Calculated properties

Within r²SCAN, Al7 Cu1 Pt4 (P-43m, cubic) is found to have a net magnetic moment of 0.00 μB/atom.

Within HSE06, Ba2 La1 O6 Sb1 (R-3, rhombohedral) is found to have a calculated least direct gap of 5.93 eV.

Within PBEsol, from the optical spectrum, Au1 Na4 Pt1 (I422, tetragonal) (wavelength: 633, thickness: 10) is found to have a plasma energy of the free electrons of 5.20 eV.

B3 K1 Mg4 O9 (P2/c, monoclinic) was studied in HSE06, where its calculated band gap equals 5.20 eV.

Within r²SCAN, As1 B3 P2 (R3m, rhombohedral) is found to have a hole mass in the heaviest direction of 0.627 mₑ, a holes' distance to the next band at their edge of 0.00 eV and a complexity factor of the electrons of 20.1.

Ni1 P2 Pd1 Tb1 (I-4m2, tetragonal) was studied in PBEsol, at 300 K with vibrations, where its volume at 300 K with vibrations by PBEsol equals 15.13 Å³ per atom.

Within r²SCAN, Ir1 Li1 O3 (Pmma, orthorhombic) is found to have a net magnetic moment of 0.00 μB/atom.

B1 Nb1 Rh1 (Pnma, orthorhombic) was studied in LDA, where its depth of absorption at 30.4 nm by TDDFT equals 7.7 nm, its depth of absorption at 58.4 nm by TDDFT equals 6.3 nm, its reflectance at 30.4 nm by TDDFT equals 4.24 % and its reflectance at 58.4 nm by TDDFT equals 24.9 %.

Within DD-r2SCANH with spin-orbit coupling, tetragonal spinel Zn2GeO4 is found to have an excess of the least direct gap over the band gap by DD-r2SCANH of 0.02 eV.

Within r²SCAN, Sn3 Te4 Y1 (Pm-3m, cubic) is found to have a least plasma energy over polarisations of 3.99 eV, a share of sunlight that a flat surface absorbs of 41 %, a plasmonic quality −ε1/ε2 at 532 nm of 0.75, a reflectance at 532 nm of 70 % and a transmittance of daylight through a film 10 nm thick of 15 %.

Within r²SCAN, Sr2SiS3F2 (Pnma) is found to have a formation energy of -2.57 eV/atom.

Within r2SCAN+rVV10, KNaPb2 (R-3m) is found to have a volume of 34.8 Å³/atom.

Within a learned potential, which relaxed it where DFT didn't, Bi1 Ca1 Sc1 Te1 (P3m1, trigonal) is found to have a volume, as a learned potential alone relaxes it of 29.44 Å³ per atom, a formation energy, as a learned potential alone relaxes it of -1.227 eV per atom and an energy above rivals, as a learned potential alone relaxes it of 111 meV per atom.

Within r²SCAN, Bi1 Cs1 O2 (C2/c, monoclinic) is found to have a density of 6.32 g/cm³ and a cohesive energy of 3.62 eV/atom.

Cu1 S2 Y1 (P3m1, trigonal) was studied in HSE06, where its calculated band gap equals 2.35 eV.

K2 O6 Re1 Sc1 (Fm-3m, cubic) was studied in r²SCAN (remark: without LO-TO splitting), where its highest zone-center phonon frequency equals 894 cm-1.

Within r²SCAN, I2 O1 Sr1 (R3m, rhombohedral) is found to have a formation energy of -1.57 eV/atom.

Within r2SCAN+rVV10, C1 I1 N1 (R3m, rhombohedral) is found to have a density of 3.40 g/cm³, an energy above competing phases of 602 meV/atom and a cohesive energy of 4.07 eV/atom.

Within r²SCAN, Co1 Zr3 (Cmcm, orthorhombic) is found to have a spin polarisation of the current, negative for the minority spin of 0.0 %, a lowest plasma frequency of any direction of 1.50 eV, a highest plasma frequency of any direction of 2.55 eV, a resistivity times mean free path of 24.3 10⁻¹⁶ Ω m², a resistivity times mean free path, along the best axis of 16.0 10⁻¹⁶ Ω m² and a resistivity times mean free path, along the worst axis of 39.9 10⁻¹⁶ Ω m².

gamma2′-AuCd was studied in PBEsol, where its logarithmic mean energy of the phonons that couple equals 6.8 meV and its product of λ and the phonons' mean square energy equals 31 meV².

Within r²SCAN, Au1 Sr1 (Cmcm, orthorhombic) is found to have a width of the clear window above the lowest plasmon of 0.00 eV, a width of the hyperbolic range of photon energy of 0.00 eV, a chroma C* of 17, a lightness L* of 72, a redness a* of 10 and a yellowness b* of 13.

Within self-consistent phonons (a learned potential corrected by r2SCAN+rVV10, on DFT's structure as the potential relaxed it when warm), rock-salt AgCl (Fm-3m, cubic) (temperature: 300) is found to have a lowest static frequency in the superlattice at 300 K by SCPH in a potential corrected to r2SCAN of 16 cm⁻¹, a static frequency of the softest mode that doubles the cell at 300 K by SCPH in a potential corrected to r2SCAN of 26 cm⁻¹, a static frequency of the lowest optical mode at Γ at 300 K by SCPH in a potential corrected to r2SCAN of 110 cm⁻¹, a static frequency of the lowest optical mode at Γ, if it's polar, at 300 K by SCPH in a potential corrected to r2SCAN of 110 cm⁻¹, an anharmonicity σ at 300 K by SCPH as relaxed by a learned potential corrected to r2SCAN+rVV10 of 0.46 and a vibrational free energy at 300 K by SCPH in a potential corrected to r2SCAN of -65.2 meV per atom.

Within r2SCAN, static, by perturbation theory, Na2SnGeF6 (R3m) is found to have a powder's static d of 1.21 pm/V and a static d for like polarisations in the best direction of 2.32 pm/V.

Within Boltzmann equation in r2SCAN, Fe1 P1 Ta1 (F-43m, cubic) (temperature: 300) is found to have a mean lattice thermal conductivity in r2SCAN at 300 K of 38.8 W/(m K).